Formula & System & Functional & Remark & Bare-substrate work function [eV] \\
\hline
adsorbate-free Ir(111) surface & ordered monolayer of the phosphonic acid C11H25O3P (R-PO(OH)2 → RPO3H* + ½ H2, R = undecyl), 4.49 molecules per nm², 2 per cell & r2SCAN+rVV10 on rev-vdW-DF2 geometries & not checked against measurements & 5.64 \\
adsorbate-free Al(111) surface & ordered monolayer of the thiol C2H6S (R-SH → RS* + ½ H2, R = ethyl), 3.63 molecules per nm², 1 per cell & optB88-vdW on rev-vdW-DF2 geometries & not checked against measurements; noisy by about 0.05 eV & 4.23 \\
adsorbate-free Rh(111) surface & ordered monolayer of the thiol C6H6S (R-SH → RS* + ½ H2, R = phenyl), 3.22 molecules per nm², 1 per cell & optB88-vdW on rev-vdW-DF2 geometries & not checked against measurements; noisy by about 0.05 eV & 5.47 \\
pristine RuO$_{2}$(110) & ordered monolayer of the sulfonic acid C8H18O3S (R-SO3H → RSO3* + H*, R = octyl, H* on a surface anion), 5.1 molecules per nm², 2 per cell & r2SCAN+rVV10 on rev-vdW-DF2 geometries & not checked against measurements; r2SCAN+rVV10's magnetism here may be an artefact & 5.61 \\
adsorbate-free Ti(0001) surface & ordered monolayer of the amine C4H11N (R-NH2 → RNH2*, R = butyl), 3.85 molecules per nm², 2 per cell & optB88-vdW on rev-vdW-DF2 geometries & not checked against measurements; r2SCAN+rVV10's magnetism here may be an artefact; noisy by about 0.05 eV & 4.58 \\
adsorbate-free Au(111) surface & ordered monolayer of the carboxylic acid C13H10O2 (R-COOH → RCOO* + ½ H2, R = biphenyl-4-yl), 3.43 molecules per nm², 1 per cell & optB88-vdW on rev-vdW-DF2 geometries & not checked against measurements; noisy by about 0.05 eV; without the herringbone reconstruction & 5.49 \\
adsorbate-free Cu(110) surface & ordered monolayer of the thiol C6H6S (R-SH → RS* + ½ H2, R = phenyl), 3.72 molecules per nm², 1 per cell & r2SCAN+rVV10 on rev-vdW-DF2 geometries & not checked against measurements & 4.55 \\
adsorbate-free β-phase Mo$_{2}$N(001) & ordered monolayer of the phosphonic acid C12H27O3P (R-PO(OH)2 → RPO3H* + ½ H2, R = dodecyl), 3.69 molecules per nm², 2 per cell & optB88-vdW on rev-vdW-DF2 geometries & not checked against measurements; r2SCAN+rVV10's magnetism here may be an artefact; noisy by about 0.05 eV & 4.15 \\